[HSE06+D3(BJ)] Cl3 Li1 Zn1 in Cmc21, Zn-site Cu, 1 out of 6: calculated widest gap near the Fermi level = 3.311 eV, calculated gap between filled and empty levels = 2.489 eV, net spin moment of the cell = 1 μB, largest spin moment on one atom = 0.700 μB
[DFT-HSE06] MoRuGe in P-6m2: density of states within about 0.2 eV of the Fermi level = 0.282 states/eV per atom, mean Fermi velocity = 6.306 10⁵ m/s
[PBEsol+D3(BJ)] Ga1 In7 S3 Se5 in Pm: hole mass (harmonic mean over directions) = 0.195 m_e
[DFT (LDA)] C3 Hf2 Mo2 Si1 in P3m1 (remark: doubtful: it includes the strain energy of another functional's geometry): formation energy = -0.52 eV per atom